First-principles data

According to r²SCAN, the Ca5Pt3 (211) surface (I4/mcm) has a work function of 2.76 eV.
According to r²SCAN, KHf4Nb2N9 (C2) has a shear modulus of 40 GPa and a Young's modulus of 103 GPa.
At the r²SCAN level, Na2BiCu4O8 (P2/c) shows a bulk modulus of 67 GPa.
According to r2SCAN+rVV10, the AsSBr (10-2) surface (P21/c) has an ionization energy of 6.55 eV.
At the r²SCAN level, Ti2BiN (Cmcm) shows an energy of formation of -1.09 eV/atom.
According to r²SCAN, IrCu2Zn (P4/mmm) has an energy of formation of -0.10 eV/atom.
According to GGA-PBEsol, Y2AcS4 (Cmcm) has a net moment of 0.00 μB/atom.
At the r2SCAN+D4 level, the ScBr2 (0001) surface (P63/mmc) shows an ionization energy of 4.13 eV.